Simulation summary

1. schafarzikite-type ZnSb₂O₄: r²SCAN (remark: no self-trapped carrier was found) self-trapping energy EST for electrons 0.00 eV